Simulation summary

1. TiCu4Te4 (space group I-42m): optB88-vdW (remark: doubtful) hole effective mass m_h* harmonically averaged over directions 0.754 mₑ
2. In2NbTa2Se6 (10-11) surface (space group R32), 5.1 Å thin film: DFT (PBEsol) surface energy γ 0.89 J/m²
3. TiBr2 (space group Cm): r²SCAN+D3(BJ) (remark: doubtful) electron effective mass m* 1.09 mₑ
4. Pd2Cr3 (110) surface (space group I4/mmm), 5.9 Å thin film: r2SCAN meta-GGA (remark: doubtful) density of states within about 0.2 eV of the Fermi energy 0.883 states/eV per atom, spin polarization around the Fermi energy 44.56 %, largest on-site spin moment 3.401 μB